DFT results

Compound & System & Method & Remark & log10 of the site-normalized net reaction rate in s⁻¹ at 150 °C, with competing channels neglected & log10 of the site-normalized net reaction rate in s⁻¹ at 250 °C, with competing channels neglected & log10 of the site-normalized net reaction rate in s⁻¹ at 350 °C, with competing channels neglected & log10 of the site-normalized net reaction rate in s⁻¹ at 450 °C, with competing channels neglected \\
\hline
methylated amorphous SiO2 (a model of SiOCH), with 2.8 Si-CH3 and 1.4 OH per nm², carrying the product of O-H* + Ru(cymene)(chd) → O-Ru(cymene)(chd·H)* & reaction Ru(cymene)(chd·H)* + H2 → Ru(chd·H)(H2)* + cymene (with further changes of bonds), 1.45 nm² cell, gas at 10 Pa & transition-state theory on ωB97M-V//r2SCAN+rVV10 & not checked against measurements; a lower path may exist; one patch of a glass that a learned potential made; other bonds change too; the slab may have a lower form; with estimated vibrations & -14.9 & -11.3 & -8.9 & -7.1 \\